Calculated properties

PBEsol predicts that Ta at the Σ13 (431)[-111] symmetric tilt grain boundary in fcc Cu (one solute atom per 0.98 nm²) (remark: the same calculation in r2SCAN missed its lab check) has a segregation energy from a substitutional site in bulk Cu (negative if bound) (most stable site) of -0.82 eV.